When Li6Hf2ZrN6 (space group P-31m) is calculated with r2SCAN, the effective mass of conduction electrons within the a–b plane is 0.55 m₀ and the electron effective mass along [001] is 4.4 m₀.
When Bi3(TeO6)(BO3) (space group No. 173) is calculated with r2SCAN, the effective mass of conduction electrons within the a–b plane is 0.58 m₀ and the electron effective mass along [001] is 0.72 m₀.
We ran r2SCAN+rVV10 on ordered Zr0.5Ti0.5S2 (space group No. 10) and found that its effective mass of conduction electrons along a direction inclined 6° to the reciprocal lattice vector a* is 0.55 m₀, its me*[010] is 0.61 m₀ and its effective electron mass at 6° to the c direction is 2.4 m₀.
We ran r2SCAN+U on Fr2VOF4·H2O (space group C2/c) and found that its effective electron mass at 18° to the c direction is 4.4 m₀ and its effective mass of conduction electrons along a direction inclined 18° to the reciprocal lattice vector a* is 7.0 m₀.